DFT results

Ca70Mg30 metallic glass (at.%) / DFT (r2SCAN) (remark: a learned potential made the glass; this method failed its lab check) / thermal conductivity (electronic + lattice) at 300 K: 12.4 W/m-K / electronic part of the thermal conductivity (κel) at 300 K: 11.9 W/m-K / vibrational thermal conductivity κ_vib (300 K): 0.43 W/m-K
a-(SnO2)0.76(SiO2)0.24 / r2SCAN+rVV10 (remark: a learned potential made the glass) / minimum thermal conductivity κ_min at 300 K from the Cahill model: 0.93 W/m-K / glass-limit thermal conductivity from Cahill's formula for T ≫ ΘD: 1.0 W/m-K / longitudinal wave velocity: 4.98 km/s / shear wave velocity: 2.69 km/s
amorphous 60ZnO·20SiO2·20WO3 / r2SCAN+rVV10 (remark: a learned potential made the glass) / ρ: 5.30 g cm⁻³
Ta70C30 metallic glass (at.%) / DFT (r2SCAN) (remark: a learned potential made the glass; this method failed its lab check) / thermal conductivity at 100 K: 1.69 W/m-K / thermal conductivity at 150 K: 2.37 W/m-K / thermal conductivity at 200 K: 3.03 W/m-K / thermal conductivity at 250 K: 3.68 W/m-K / thermal conductivity at 400 K: 5.59 W/m-K / thermal conductivity at 500 K: 6.84 W/m-K